Y$_{3}$CuSiSe$_{7}$ [#173]
functional: r2SCAN meta-GGA
remark: signs depend on the cell's orientation
electro-optic tensor element r$_{13}$: 0.95 pm/V
electro-optic tensor element r$_{33}$: -0.85 pm/V
electro-optic tensor element r$_{51}$: 0.14 pm/V
electro-optic tensor element r$_{41}$: -0.05 pm/V

MgHgSe$_{2}$ [#31]
functional: r2SCAN and r2SCAN+rVV10
remark: signs depend on the cell's orientation
electro-optic tensor element r$_{13}$: 10.9 pm/V
electro-optic tensor element r$_{51}$: 9.90 pm/V
electro-optic tensor element r$_{23}$: -7.10 pm/V
electro-optic tensor element r$_{42}$: -5.54 pm/V
electro-optic tensor element r$_{33}$: 0.27 pm/V

Ca$_{2}$Ge$_{7}$O$_{16}$ [#117]
functional: r2SCAN meta-GGA
remark: signs depend on the cell's orientation
electro-optic tensor element r$_{13}$: 0.29 pm/V
electro-optic tensor element r$_{51}$: -0.17 pm/V

dirubidium pentasulfide (Rb$_{2}$S$_{5}$) [#19]
functional: r2SCAN and r2SCAN+rVV10
remark: signs depend on the cell's orientation
electro-optic tensor element r$_{41}$: 1.45 pm/V
electro-optic tensor element r$_{52}$: 0.87 pm/V
electro-optic tensor element r$_{63}$: 0.40 pm/V

bismuth orthotantalate (BiTaO$_{4}$) [#30]
functional: r2SCAN meta-GGA
remark: signs depend on the cell's orientation
electro-optic tensor element r$_{51}$: 10.2 pm/V
electro-optic tensor element r$_{33}$: 6.59 pm/V
electro-optic tensor element r$_{23}$: 5.09 pm/V
electro-optic tensor element r$_{13}$: 4.86 pm/V
electro-optic tensor element r$_{42}$: 3.82 pm/V

Sc$_{2}$VO$_{4}$(AsO$_{4}$) [#119]
functional: r2SCAN meta-GGA
remark: signs depend on the cell's orientation
electro-optic tensor element r$_{13}$: -2.47 pm/V
electro-optic tensor element r$_{51}$: 0.31 pm/V

SbB3O6 [C2]
functional: r2SCAN meta-GGA
remark: signs depend on the cell's orientation
electro-optic tensor element r$_{61}$: -3.94 pm/V
electro-optic tensor element r$_{43}$: -2.88 pm/V
electro-optic tensor element r$_{63}$: 2.87 pm/V
electro-optic tensor element r$_{41}$: 2.39 pm/V
electro-optic tensor element r$_{12}$: -1.79 pm/V
electro-optic tensor element r$_{22}$: -1.50 pm/V

monoclinic Cu2SiS3 [Cc]
functional: r2SCAN meta-GGA
remark: signs depend on the cell's orientation
electro-optic tensor element r$_{51}$: 0.98 pm/V
electro-optic tensor element r$_{13}$: 0.81 pm/V
electro-optic tensor element r$_{33}$: 0.65 pm/V
electro-optic tensor element r$_{53}$: 0.30 pm/V

hexagonal lanthanum orthophosphate
functional: r2SCAN meta-GGA
remark: signs depend on the cell's orientation
electro-optic tensor element r$_{41}$: 0.09 pm/V

CaB2N2H10 [C2]
functional: r2SCAN and r2SCAN+rVV10
remark: signs depend on the cell's orientation
electro-optic tensor element r$_{32}$: 0.07 pm/V
electro-optic tensor element r$_{52}$: -0.02 pm/V

Na$_{4}$SnO$_{3}$ [#9]
functional: r2SCAN meta-GGA
remark: signs depend on the cell's orientation
electro-optic tensor element r$_{62}$: 0.53 pm/V
electro-optic tensor element r$_{33}$: -0.22 pm/V
electro-optic tensor element r$_{42}$: 0.19 pm/V
electro-optic tensor element r$_{21}$: -0.02 pm/V

Sr$_{2}$ZnSnS$_{5}$ [#36]
functional: r2SCAN meta-GGA
remark: signs depend on the cell's orientation
electro-optic tensor element r$_{13}$: 1.52 pm/V
electro-optic tensor element r$_{23}$: -1.21 pm/V
electro-optic tensor element r$_{51}$: 1.03 pm/V
electro-optic tensor element r$_{42}$: -0.31 pm/V
electro-optic tensor element r$_{33}$: 0.02 pm/V